Simulation summary

| Crystal | Symmetry | Method | Strain ε of the best symmetry-retaining coincidence lattice with GaN(0001) [%] | MCIA on GaN(0001) (mismatch ≤ 2%) [Å²] | in-plane strain for the best simple symmetry-conserving match to (0001)-oriented GaN [%] | Misfit strain for the best simple lattice match to GaN(0001) [%] |
|---|---|---|---|---|---|---|
| NiTaB | #164 | r²SCAN | 5.5 | 105 | 5.5 | 5.5 |
| SrGa6Al6O19 | P63/mmc | r²SCAN | 2.9 | 114 | 2.9 | 2.9 |
| strontium hexagallate magnetoplumbite | - | r²SCAN | 4.9 | 114 | 4.9 | 4.9 |
| HfGa₁₀La₁₀Sr₂SiO₃₆ | #143 | r²SCAN | 0.1 | 26 | 0.1 | 0.1 |